Computed values

Au$_2$HgSiSe$_4$ (I$\bar{4}$2m, no. 121) was studied in r2SCAN0, where its atomic volume equals 25.0 Å³ per atom.